Calculated properties

Crystal & System & Functional & Remark & Result \\
\hline
isolated Be⁰–Pb⁰ atom pair & lowest state found, φ defined by V(r) = (Z_1Z_2e²/4πε_0r)φ(r) & scalar-relativistic r2SCAN & not checked against measurements; lacks spin-orbit coupling, which matters here & interatomic screening function at 0.8 Å separation 0.0213; interatomic screening function at 0.9 Å separation 0.0152; interatomic screening function at 1 Å separation 0.0110; interatomic screening function at 1.1 Å separation 0.00805; interatomic screening function at 1.2 Å separation 0.00591; interatomic screening function at 1.3 Å separation 0.00433 \\
an isolated pair of neutral Ag and Ta atoms & lowest electronic state found, the interaction energy over the bare nuclei's repulsion & scalar-relativistic r2SCAN & not checked against measurements; lacks spin-orbit coupling, which matters here & interatomic screening function at 1.8 Å separation 0.000202; interatomic screening function at 2 Å separation 4.96e-05; interatomic screening function at 2.2 Å separation -3.27e-05; interatomic screening function at 2.4 Å separation -7.34e-05 \\
an isolated pair of neutral Be and Sc atoms & lowest electronic state found, the interaction energy over the bare nuclei's repulsion & scalar-relativistic r2SCAN & not checked against measurements & interatomic screening function at 0.3 Å separation 0.214; interatomic screening function at 0.35 Å separation 0.173; interatomic screening function at 0.4 Å separation 0.141; interatomic screening function at 0.45 Å separation 0.118; interatomic screening function at 0.5 Å separation 0.100; interatomic screening function at 0.6 Å separation 0.0747 \\
isolated Ge⁰–Cs⁰ atom pair & lowest state found, φ defined by V(r) = (Z_1Z_2e²/4πε_0r)φ(r) & scalar-relativistic r2SCAN & not checked against measurements & interatomic screening function at 2.2 Å separation 0.000138; interatomic screening function at 2.4 Å separation 2.91e-05; interatomic screening function at 2.6 Å separation -8.3e-05; interatomic screening function at 2.8 Å separation -0.000159 \\
isolated Br⁰–Tc⁰ atom pair & lowest state found, φ defined by V(r) = (Z_1Z_2e²/4πε_0r)φ(r) & scalar-relativistic r2SCAN & not checked against measurements & interatomic screening function at 0.3 Å separation 0.130; interatomic screening function at 0.35 Å separation 0.101; interatomic screening function at 0.4 Å separation 0.0808; interatomic screening function at 0.45 Å separation 0.0660; interatomic screening function at 0.5 Å separation 0.0524; interatomic screening function at 0.6 Å separation 0.0337 \\
an isolated pair of neutral Mg and Ni atoms & lowest electronic state found, the interaction energy over the bare nuclei's repulsion & scalar-relativistic r2SCAN & not checked against measurements & interatomic screening function at 1.6 Å separation 0.000994; interatomic screening function at 1.8 Å separation 0.000327; interatomic screening function at 2 Å separation -0.000172; interatomic screening function at 2.2 Å separation -0.000435 \\
isolated Al⁰–Xe⁰ atom pair & lowest state found, φ defined by V(r) = (Z_1Z_2e²/4πε_0r)φ(r) & scalar-relativistic r2SCAN & not checked against measurements & interatomic screening function at 2 Å separation 0.000938; interatomic screening function at 2.2 Å separation 0.000529; interatomic screening function at 2.4 Å separation 0.000294; interatomic screening function at 2.6 Å separation 0.000159; interatomic screening function at 2.8 Å separation 8.04e-05; interatomic screening function at 3 Å separation 3.56e-05 \\
isolated Pd⁰–Re⁰ atom pair & lowest state found, φ defined by V(r) = (Z_1Z_2e²/4πε_0r)φ(r) & scalar-relativistic r2SCAN & not checked against measurements; lacks spin-orbit coupling, which matters here & interatomic screening function at 1.8 Å separation 9.2e-05; interatomic screening function at 2 Å separation -4.68e-05; interatomic screening function at 2.2 Å separation -0.000107 \\
isolated Mg⁰–Sn⁰ atom pair & lowest state found, φ defined by V(r) = (Z_1Z_2e²/4πε_0r)φ(r) & scalar-relativistic r2SCAN & not checked against measurements & interatomic screening function at 0.5 Å separation 0.0662; interatomic screening function at 0.6 Å separation 0.0458; interatomic screening function at 0.7 Å separation 0.0331; interatomic screening function at 0.8 Å separation 0.0244; interatomic screening function at 0.9 Å separation 0.0172; interatomic screening function at 1 Å separation 0.0121 \\
an isolated pair of neutral H and Co atoms & lowest electronic state found, the interaction energy over the bare nuclei's repulsion & scalar-relativistic r2SCAN & not checked against measurements & interatomic screening function at 0.25 Å separation 0.254; interatomic screening function at 0.3 Å separation 0.199 \\
an isolated pair of neutral Ar and Rb atoms & lowest electronic state found, the interaction energy over the bare nuclei's repulsion & scalar-relativistic r2SCAN & not checked against measurements & interatomic screening function at 1.1 Å separation 0.0111; interatomic screening function at 1.2 Å separation 0.00862; interatomic screening function at 1.3 Å separation 0.00680; interatomic screening function at 1.4 Å separation 0.00540; interatomic screening function at 1.5 Å separation 0.00425; interatomic screening function at 1.6 Å separation 0.00333 \\
isolated B⁰–Cs⁰ atom pair & lowest state found, φ defined by V(r) = (Z_1Z_2e²/4πε_0r)φ(r) & scalar-relativistic r2SCAN & not checked against measurements & interatomic screening function at 0.6 Å separation 0.0550; interatomic screening function at 0.7 Å separation 0.0396; interatomic screening function at 0.8 Å separation 0.0295; interatomic screening function at 0.9 Å separation 0.0224; interatomic screening function at 1 Å separation 0.0170; interatomic screening function at 1.1 Å separation 0.0126 \\
isolated Se⁰–Y⁰ atom pair & lowest state found, φ defined by V(r) = (Z_1Z_2e²/4πε_0r)φ(r) & scalar-relativistic r2SCAN & not checked against measurements & interatomic screening function at 0.3 Å separation 0.133; interatomic screening function at 0.35 Å separation 0.105; interatomic screening function at 0.4 Å separation 0.0826; interatomic screening function at 0.45 Å separation 0.0668; interatomic screening function at 0.5 Å separation 0.0552; interatomic screening function at 0.6 Å separation 0.0356 \\
isolated Ar⁰–Zr⁰ atom pair & lowest state found, φ defined by V(r) = (Z_1Z_2e²/4πε_0r)φ(r) & scalar-relativistic r2SCAN & not checked against measurements & interatomic screening function at 0.6 Å separation 0.0446; interatomic screening function at 0.7 Å separation 0.0325; interatomic screening function at 0.8 Å separation 0.0240; interatomic screening function at 0.9 Å separation 0.0175 \\
isolated Fe⁰–As⁰ atom pair & lowest state found, φ defined by V(r) = (Z_1Z_2e²/4πε_0r)φ(r) & scalar-relativistic r2SCAN & not checked against measurements & interatomic screening function at 1.2 Å separation 0.00366; interatomic screening function at 1.3 Å separation 0.00241; interatomic screening function at 1.4 Å separation 0.00150; interatomic screening function at 1.5 Å separation 0.000874; interatomic screening function at 1.6 Å separation 0.000439; interatomic screening function at 1.8 Å separation -8.27e-05 \\
an isolated pair of neutral Sr and In atoms & lowest electronic state found, the interaction energy over the bare nuclei's repulsion & scalar-relativistic r2SCAN & not checked against measurements & interatomic screening function at 1.3 Å separation 0.00332; interatomic screening function at 1.4 Å separation 0.00249; interatomic screening function at 1.5 Å separation 0.00187; interatomic screening function at 1.6 Å separation 0.00141; interatomic screening function at 1.8 Å separation 0.000798; interatomic screening function at 2 Å separation 0.000439 \\